Calculated properties

[DFT (r2SCAN)] Y2MgGe2 in P4/mbm, No. 127, (310)-oriented surface: work function = 3.62 eV
[RPBE] DyPd7Au4 in P-1, No. 2, (001)-oriented surface: work function = 4.85 eV
[PBEsol, at the ground state's structure] SrAl2Se4 in Cccm, No. 66: estimated depth of Ce³⁺'s 5d level below the conduction band = 1.34 eV
[HSE06+D3] chalcopyrite zinc tin diphosphide in I-42d, No. 122: magnetic moment = 0.00 μB/atom
[DFT (r2SCAN)] Sr3InO in Pm-3m, No. 221, (100)-oriented surface: adsorption energy of whole N2 in r2SCAN = -1.02 eV
[r²SCAN+rVV10] BaCaCl4 in P2/c, No. 13: formation energy = -2.89 eV/atom
[r²SCAN+rVV10] Sn2BiTe in R-3m, No. 166, (10-14)-oriented surface: surface energy = 0.35 J/m2
[hybrid DFT (HSE06)] Cs24Cr7O25(TeO3) in P1, No. 1: theoretical band gap = 2.81 eV
[DFT (r2SCAN)] CaFe2P2 in I4/mmm, (001) surface: adsorption energy of whole N2 in r2SCAN = -0.33 eV
[r²SCAN+U] CrVO4-type VPO4 in Cmcm: theoretical least direct gap = 1.52 eV
[DFT (r2SCAN)] Zr4PdGa in I422, No. 97, (101)-oriented surface: surface energy = 1.75 J/m2
[DFT (r2SCAN)] kappa-phase Hf9Mo4Si, (10-11)-oriented surface: work function = 3.86 eV
[hybrid DFT (HSE06)] Ba5Ge2N6 in C2/c: formation energy = -0.55 eV/atom
[the study of adsorption in HSE06+D4 (starting from r²SCAN's structures)] Mg3ZnSe4 in P-43m, No. 215, (210)-oriented surface: adsorption energy of CO by HSE06+D4 = -0.53 eV
[evGW0] barium metatitanate (BaTiO3) in Amm2, No. 38: theoretical band gap = 4.41 eV [experimental value: BaTiO3 (perovskite, P4mm): band gap = 3.22 eV]
[RPBE] Fe5Co6Al in Immm, (001) surface: adsorption energy of H by RPBE = -0.52 eV